{"formula": "GdRhGa", "sg": "P-62m, #189", "xc": "BEEF-vdW", "volume [A^3/atom]": 20}
{"formula": "MgAg2GeSe4", "sg": "Fmm2, #42", "xc": "MACE-MPA-0 (machine-learned potential)", "volume [A^3/atom]": 27}
{"formula": "NbSi2O6", "sg": "P-31m, #162", "case": "under uniaxial strain of +0.75% in the [0001] direction", "xc": "SCAN+rVV10", "volume [A^3/atom]": 9}
{"formula": "Cu6ZnGa", "sg": "P-6m2", "xc": "GGA-PBEsol", "volume [A^3/atom]": 12}